With CHGNet 0.3.0 (machine-learned potential), we obtain for the (110) rock-salt ScN surface in Fm-3m (9.6 Å slab) a surface formation energy of 1.50 J/m².
With LDA, we obtain for the (110) face of titanium vanadium nitride (TiVN2) in P4/mmm (10.3 Å slab) (remark: doubtful: it includes the strain energy of another functional's geometry) a surface formation energy of 1.52 J/m².
With PBE, we obtain for the (100) surface of Pb4SnSeTe4 in Imm2 (6.9 Å film) a surface formation energy of 0.38 J/m².
Calculations on the (010) face of AuGa intermetallic in Pnma (3.7 Å slab) with PBE yield a surface formation energy of 0.70 J/m².